DFT results

Formula	Symmetry	Theory	Shear elastic modulus [GPa]	Young's modulus of elasticity [GPa]
orthorhombic MoMn2C	Pnma	r2SCAN meta-GGA	98	248
VOF	P1	r²SCAN+U	80	207